Formula  Symmetry  System  Method  Energy of cleavage [J/m²]
WMoS4  Pmmn  sheet, 1 layer  PET-OMat-S+D3(BJ) (machine-learned potential)  0.5